DFT results

[r2SCAN+U] Tl3FeF6 in Fm-3m: energy of formation = -2.22 eV per atom